With r²SCAN, we obtain for Ni3 Sr1 (space group R-3m, no. 166) a heat of formation of 0.05 eV/atom.